Calculated properties

SiH3Cl adsorbed on Si-terminated TaSi2(10-12) precovered with 7.9 Br per nm², 1.53 nm² cell; optB88-vdW//rev-vdW-DF2 (remark: the same calculation in rev-vdW-DF2 missed its lab check on clean surfaces; the surface itself rearranges; an adsorbed state may be short-lived; it may split as it lands; the layer has a lower arrangement that the search missed; may include a further rebuilding of the surface; it binds differently on the clean surface); change in adsorbate binding energy from the clean surface (positive = weakened, negative = strengthened): 0.46 eV
reaction AlCl* → Al* + Cl* on Al/Cu-terminated η2-CuAl(001) (axes b < c < a); rev-vdW-DF2 (remark: this method missed its lab check); E_TS − E_IS, with the adsorbed reactant as initial state: 0.31 eV; E_a,app (from the gas-phase reactant): -1.59 eV
amorphous Ga-Zn mixed oxide with a molar Ga-to-Zn ratio of 2:1, Ga atom (neighbours O at 1.80, 1.87 and 1.90 Å; H at 1.60 Å; nearest metal Ga at 2.83 Å; 1.6 Å from the defect) at an O vacancy holding one H (charge +1; as H on metal; the missing O was bonded to 2 Ga and 2 Zn; nearest metals Ga at 1.7 Å, Ga at 2.2 Å, Zn at 2.5 Å, Zn at 2.5 Å and Zn at 2.9 Å); r²SCAN (remark: such values missed their lab check; a learned potential made the glass); ⁷¹Ga quadrupolar coupling constant C_Q: -21.1 MHz; asymmetry parameter of the nuclear quadrupole interaction: 0.77
monoclinic ZrO2, germanium–yttrium defect pair (Ge_{Zr}–Y_{Zr}), charge 0, spin 1/2, about C1 symmetry, nucleus: Zr with 7 O at 2.07 to 2.21 Å, 2.18 Å from the atom with the most spin; HSE06 (remark: a lower, rearranged state exists); e²qQ/h (⁹¹Zr): -26.3 MHz; nuclear quadrupole coupling asymmetry η: 0.55; atomic spin population (Voronoi partitioning): -0.006 electrons; integrated s spin density inside the atomic PAW sphere: -0.001 electrons; integrated d spin density inside the atomic PAW sphere: -0.004 electrons
amorphous In-Ga-Zn oxide (In:Ga:Zn = 2:1:2), O atom (bonded to 3 In and 1 Zn; 3.07 Å from the defect) at an O vacancy (charge 0; the missing O was bonded to 2 In and 1 Zn; nearest metals In at 1.7 Å, In at 1.9 Å, Zn at 2.0 Å, Zn at 2.9 Å and Ga at 3.6 Å); LAK on r²SCAN geometries (remark: such values missed their lab check; a learned potential made the glass; the sign means little, as η is near 1); ¹⁷O quadrupolar coupling constant C_Q: -1.94 MHz
H2O2-mediated Ga–O bond scission in the Ga2O3 model cluster Ga(OH)2(H2O)-OGa(OH)2(H2O) in water without cleavage of the etchant's O–O bond, 3 additional explicit water molecules, 1 M etchant, pathway in which the metal first binds the incoming group; ωB97M-V/C-PCM//B3LYP-D4 (remark: this method missed its lab check; includes the metal's uptake of water; the metal may hold too few waters; forms with a further bridge, which can be much lower, were left out); free-energy difference at 25 °C (first intermediate, with the bond intact and a non-water entering group attached to the metal, minus separated reactants): -6.8 kJ mol⁻¹
Si, gallium–sulfur defect pair (Ga_{Si}–S_{Si}), charge 0, spin 1/2, about C3v symmetry, nucleus: Si with 4 Si at 2.35 to 2.36 Å, 3.86 Å from the atom with the most spin, mean of 3 alike; r²SCAN on HSE06 geometries (remark: probably depends on the cell's size); atomic spin population (Voronoi partitioning): 0.009 electrons
In in place of one Mo atom in the top plane of the Mo(111) surface; rev-vdW-DF2 (remark: this method missed its lab check on pure metals); ΔE for host + InH3(g) → host with In in place of one Mo + 3/2 H2(g) + Mo(s): -3.44 eV; ΔE_seg (this site minus the equivalent site at 5.2 Å depth): -2.80 eV
AlAs, germanium substituting for arsenic (Ge_{As}), q = +1, 2 unpaired spins; PBEsol (remark: rough, as its electronic state depends on the k-points; sensitive to a small gap between the defect's levels); minimum principal value of the onsite force-constant tensor Φ_ii of the germanium atom: 6.8 eV/Å²; on-site force constant of Ge along the intermediate principal axis: 6.8 eV/Å²; on-site force constant of Ge along the stiffest direction: 10.1 eV/Å²
amorphous In-Zn mixed oxide with a molar In-to-Zn ratio of 1:2, O atom (bonded to 2 In and 2 Zn; to 2 In and 3 Zn without the defect; 2.38 Å from the defect) at interstitial H (charge -1; as a hydroxyl; nearest metals Zn at 2.5 Å, Zn at 2.6 Å, Zn at 2.7 Å, Zn at 2.8 Å and Zn at 2.9 Å); r²SCAN (remark: such values missed their lab check; a learned potential made the glass; it may ionize in a larger cell; metals trap two of the electrons, and in HSE06 such forms are almost never as stable as charge +1; includes a lasting rearrangement of the glass); ¹⁷O quadrupolar coupling constant C_Q: -3.40 MHz; asymmetry parameter of the nuclear quadrupole interaction: 0.68
surface reaction SiCl2OH* → SiCl2* + OH* on tetragonal MoSi2(110) (Mo/Si termination); rev-vdW-DF2 (remark: not checked against measurements); reaction energy E_rxn, non-interacting separate adsorbates: 0.41 eV
the reaction AlH3(N(CH3)3)* → AlH2(N(CH3)3)* + H* on Ru(0001) precovered with 3.1 Me-amd per nm², 1.59 nm² cell, Me-amd: N,N'-dimethylacetamidinate; RPBE//rev-vdW-DF2 (remark: the clean surface's cell may differ in width); ΔE_a,app (covered − clean), with gas-phase reference states: 3.43 eV